Computed values

YMg3Pd2 [P6/mmm] / r2SCAN / resistivity × MFP, worst axis 14.8 ×10⁻¹⁶ Ω m²
monoclinic Sc$_{4}$V$_{2}$Zn$_{3}$C$_{3}$ [C2/c] / r2SCAN / resistivity × MFP, worst axis 39.9 ×10⁻¹⁶ Ω m²